tetragonal Mn₂MoO₄ (P4₁22, #91) was studied in r2SCAN+U, where its net moment equals 0.29 μB per atom.

Within r²SCAN, Na2IrAs (Cmcm) is found to have a volume of 20.9 Å³ per atom.

Within r2SCAN+U, rhombohedral Ni₂ScRuO₆ (R3, #146) is found to have a largest atomic moment of 1.65 μB, a magnetisation of 0.11 T and a lead of parallel spins over the best other order of -89 meV per magnetic atom.

monoclinic Pr₂PdTiO₆ (P2₁/c, #14) was studied in r²SCAN (remark: 4f moments left out), where its largest atomic moment equals 1.21 μB, its magnetisation equals 0.00 T and its lead of parallel spins over the best other order equals -37 meV per magnetic atom.